Simulation summary

Task: estimate the HSE06 result for the (10-10) surface plane of AlSc2Zn3 (P6_3/mmc) (9.1 Å thick).
Answer: density of states within about 0.2 eV of the Fermi level 0.656 states/eV per atom

Task: estimate the PBEsol result for the (110) surface plane of AlSc2Y (P4mm) (7.0 Å thick).
Answer: density of states within about 0.2 eV of the Fermi level 1.520 states/eV per atom

Q: What does AM05 give for the (101) surface plane of W2B (tungsten hemiboride) (I4/mcm) (7.2 Å thick)?
A: The density of states within about 0.2 eV of the Fermi level is 0.572 states/eV per atom.

Q: What does MS-PBEl give for the (110) surface of ZrPd2In (Fm-3m) (4.6 Å film)?
A: The density of states within about 0.2 eV of the Fermi level is 0.731 states/eV per atom.

Q: What does optPBE-vdW give for the (11-20) surface plane of AgMnSe2 (R3m) (7.3 Å thick) (remark: not the ground state)?
A: The density of states within about 0.2 eV of the Fermi level is 0.319 states/eV per atom, the spin polarisation near the Fermi level is 79.09 % and the largest spin moment on one atom is 3.722 μB.

Task: estimate the HSE06 result for the (100) surface plane of BaGaZn3 (I4mm) (6.7 Å thick) (remark: doubtful).
Answer: density of states within about 0.2 eV of the Fermi level 0.531 states/eV per atom

Q: What does r2SCAN give for the (100) surface plane of Ca2GaIr2 (Immm) (8.0 Å thick)?
A: The density of states within about 0.2 eV of the Fermi level is 0.709 states/eV per atom.

Task: estimate the HSE06 result for a (100) slab of Al2InZn2 (slab thickness of about 10 Å, indexed in the ordered cell, In atoms nearest the surface replaced with Sn) (remark: doubtful).
Answer: density of states within about 0.2 eV of the Fermi level 0.374 states/eV per atom

Task: estimate the PBEsol result for a (100) film of CoCu2Al4 (about 12 Å thick (on the ordered crystal's own axes)).
Answer: density of states within about 0.2 eV of the Fermi level 0.524 states/eV per atom

Q: What does AM05 give for the (11-20) surface of BaMg2Au (R3m) (9.6 Å film)?
A: The density of states within about 0.2 eV of the Fermi level is 0.711 states/eV per atom.

Q: What does HISS give for the (110) surface plane of AlIr2Mo (P4/mmm) (4.0 Å thick)?
A: The density of states within about 0.2 eV of the Fermi level is 0.546 states/eV per atom.

Q: What does HSE06 give for the (100) surface of Rh2InP (Pmmn) (5.3 Å film)?
A: The density of states within about 0.2 eV of the Fermi level is 0.326 states/eV per atom.

Task: estimate the r2SCAN result for a (10-10) slab of CuHf6Te2 (around 13 Å in thickness, indices relative to the ordered structure's axes).
Answer: density of states within about 0.2 eV of the Fermi level 0.928 states/eV per atom

Q: What does optB86b-vdW give for a (0001) slab of Co2Ir2Ru (slab thickness of about 10 Å, indexed in the ordered cell, Ir atoms nearest the surface replaced with Cu)?
A: The density of states within about 0.2 eV of the Fermi level is 1.094 states/eV per atom, the spin polarisation near the Fermi level is -36.70 % and the largest spin moment on one atom is 1.072 μB.

Task: estimate the LDA result for the (11-20) surface plane of BaCuSi (P-6m2) (8.2 Å thick).
Answer: density of states within about 0.2 eV of the Fermi level 0.778 states/eV per atom

Q: What does PBEsol give for the (11-20) surface plane of Cu4P2Sc (R-3m) (7.8 Å thick)?
A: The density of states within about 0.2 eV of the Fermi level is 0.255 states/eV per atom.

Task: estimate the r2SCAN+SOC result for Ir3MgV2 (P4/mmm).
Answer: density of states within about 0.2 eV of the Fermi level 0.905 states/eV per atom

Q: What does HSE06 give for the (001) surface plane of Rh3Sb4Sr2 (Fmmm) (19.9 Å thick)?
A: The density of states within about 0.2 eV of the Fermi level is 0.398 states/eV per atom.

Task: estimate the PBEsol result for the (100) surface plane of Mo9W2 (C2/m) (9.6 Å thick).
Answer: density of states within about 0.2 eV of the Fermi level 0.840 states/eV per atom

Q: What does PBEsol give for the (100) surface plane of SbVZr (I4/mmm) (8.0 Å thick)?
A: The density of states within about 0.2 eV of the Fermi level is 0.771 states/eV per atom.

Q: What does LDA give for the (001) surface plane of AgAl (Fd-3m) (8.0 Å thick)?
A: The density of states within about 0.2 eV of the Fermi level is 0.450 states/eV per atom.

Task: estimate the HSE06 result for the (001) surface of ZrPdIn2 (Cmcm) (3.5 Å film).
Answer: density of states within about 0.2 eV of the Fermi level 1.118 states/eV per atom

Task: estimate the PBEsol result for a (11-20) slab of Ge2Pt2Zn (slab thickness of about 9 Å, indexed in the ordered cell, Pt atoms nearest the surface replaced with Ag).
Answer: density of states within about 0.2 eV of the Fermi level 0.388 states/eV per atom

Task: estimate the r2SCAN result for the (010) surface plane of La3Pd2Sn4 (C2/m) (4.7 Å thick).
Answer: density of states within about 0.2 eV of the Fermi level 0.524 states/eV per atom

Q: What does AM05 give for the (110) surface plane of Mg3Ru2Y4 (P2/m) (6.8 Å thick)?
A: The density of states within about 0.2 eV of the Fermi level is 0.693 states/eV per atom.

Q: What does r2SCAN+rVV10 give for the (100) surface plane of NiTi2 (I4/mmm) (13.4 Å thick)?
A: The density of states within about 0.2 eV of the Fermi level is 0.883 states/eV per atom.

Task: estimate the HISS result for the (110) surface of Fe3GaAl2 (P4/mmm) (8.1 Å film).
Answer: density of states within about 0.2 eV of the Fermi level 0.182 states/eV per atom, spin polarisation near the Fermi level 8.05 % and largest spin moment on one atom 2.957 μB

Task: estimate the LDA result for the (110) surface plane of O4RuTa (I4_1md) (9.6 Å thick).
Answer: density of states within about 0.2 eV of the Fermi level 0.528 states/eV per atom, spin polarisation near the Fermi level -27.82 % and largest spin moment on one atom 0.723 μB

Q: What does optB86b-vdW give for the (110) surface plane of LaSb (lanthanum monoantimonide) (P4/mmm) (8.8 Å thick) (remark: doubtful)?
A: The density of states within about 0.2 eV of the Fermi level is 0.540 states/eV per atom.

Q: What does HSE06 give for the (110) surface plane of Au3Cu2Ge (P4/mmm) (6.6 Å thick)?
A: The density of states within about 0.2 eV of the Fermi level is 0.346 states/eV per atom.

Q: What does HSE06 give for a (010) film of IrRhAl4 (about 7 Å thick (on the ordered crystal's own axes), with Co for the outermost Al)?
A: The density of states within about 0.2 eV of the Fermi level is 0.297 states/eV per atom and the largest spin moment on one atom is 2.126 μB.

Task: estimate the PBEsol result for a (001) slab of Tm (thulium) (t ≈ 8 Å, outermost Tm atoms replaced with Y) (remark: doubtful).
Answer: density of states within about 0.2 eV of the Fermi level 3.986 states/eV per atom and spin polarisation near the Fermi level -51.78 %